Calculated properties

At the HISS level, tetragonal Pd2TiSb (P4/mmm) shows a lowest Γ-point phonon frequency excluding acoustic modes (imaginary reported as negative) of 60.32 cm⁻¹.